We ran r2SCAN+rVV10 on Cd3Mn2Te5 (I-4m2) and found that its net moment is 0.00 μB per atom.
We ran r2SCAN on orthorhombic Gd₂(CN₂)NCl (Cmmm, orthorhombic) and found that its net moment is 0.00 μB per atom.
We ran r2SCAN+U on triclinic Na₄Al₃Cr(P₂O₇)₄ (P1, triclinic) and found that its net moment is 0.07 μB per atom.
We ran r2SCAN on cubic InCr₄S₈ (F4̄3m, cubic) and found that its net moment is 0.85 μB per atom.
We ran r2SCAN on tetragonal FeAu₈ (I4/mmm, tetragonal) and found that its net moment is 0.00 μB per atom.
We ran r2SCAN on Sc5Co2As (I4/mcm) and found that its net moment is 0.00 μB per atom.
When KYb3F10 (Fm-3m) is calculated with r2SCAN, the net moment is 0.21 μB per atom.
We ran r2SCAN+U on trigonal NiSnTeO₆ (P3̄1c, trigonal) and found that its net moment is 0.00 μB per atom.
We ran r2SCAN on Ca8AuSn2 (C2/m) and found that its net moment is 0.09 μB per atom.
We ran r2SCAN on Zr2V3Ge4 (P21/c) and found that its net moment is 0.06 μB per atom.
We ran r2SCAN+U on orthorhombic Cs₂VO(P₂O₇) (Pnma, orthorhombic) and found that its net moment is 0.08 μB per atom.
We ran r2SCAN+U+rVV10 on trigonal Rb₃LiMn₂Cl₉ (P3̄m1, trigonal) and found that its net moment is 0.60 μB per atom.